DFT results

crystal; case; functional; remark; result
α-cristobalite SiO2(101) surface with 4.9 single silanol groups per nm²; "surface O atom (bonded to H and Si, and to W of the adsorbate; donating an H bond to O; 0.1 Å below the adsorbate-free surface's top heavy atom) beside the adsorbed product of the step O-WCl4* + AlHMe2 → O-WHCl3* + AlMe2Cl (earlier: WCl5 binds at O-H and loses Cl as HCl), adsorbed at a surface density of 0.61 × 10¹⁴ per cm²"; HSE06 ΔSCF on r²SCAN+rVV10 geometries; "its lab check passed, but had no case like this; the product may have lower forms"; "core-level O 1s binding energy (from the vacuum level of the adsorbate-free surface, calibrated to one measured line) 538.79 eV; core-level O 1s binding-energy shift (relative to the substrate's own line) 0.84 eV"
hydroxyl-covered monoclinic HfO2(-111) with OH densities of 2.3 nm⁻² (terminal) and 2.3 nm⁻² (bridging); "O atom (in C4FeO4; bonded to C; one of 2 alike) of the adsorbed product of the step Fe(CO)5 → Fe(CO)4* + CO, adsorbed at a surface density of 0.76 × 10¹⁴ per cm²"; r²SCAN ΔSCF on r²SCAN+rVV10 geometries; "its lab check passed, but had no case like this; the product may have lower forms; less sure, as electrons probably drifted into a level that the hole pulls down"; "core-level O 1s binding energy (from the vacuum level of the adsorbate-free surface, calibrated to one measured line) 538.65 eV; core-level O 1s binding-energy shift (relative to the substrate's own line) 3.44 eV; final-state (screening) part of the O 1s shift (relative to the substrate's own line) 0.95 eV"